Simulation summary

1. α-cristobalite SiO2(101) with 4.9 single silanols per nm², reaction O-HfBr3* + H2O → O-HfBr2(OH)* + HBr (co-reactant's ligand exchange; following O-H* + HfBr4 → O-HfBr3* + HBr; the grafted Hf is bonded to one O and one OH of the surface), 1.63 nm² cell: HSE06-D3(BJ)//r2SCAN+rVV10 (remark: r2SCAN+rVV10 missed its lab check on barriers) surface reaction barrier from the adsorbed reactant, E_act 1.08 eV, transition-state energy relative to the separated reactants 0.14 eV, backward barrier from the adsorbed products 0.02 eV, energetic span δE, max(Ej − Ei) with state j after state i, desorption included 1.27 eV
2. amorphous InGaZnO4 (cooled at 3 K/ps), O atom (neighbours Ga at 1.94 Å (which has 5 O), In at 2.16 Å (5 O), In at 2.16 Å (6 O), Ga at 2.31 Å (5 O)), defect-free, quenched sample 1, 1 eV broadening, energy scale calibrated to ZnO's measured peak: r2SCAN with half a core hole (remark: not checked against measurements; a learned potential made the glass) O K-edge XANES peak height (absolute cross section, peak 1 of 3) 0.79 Mb, σ_peak (O K-edge, 2nd of 3 peaks) 1.33 Mb, O K-edge XANES peak cross-section (peak 3 of 3) 0.42 Mb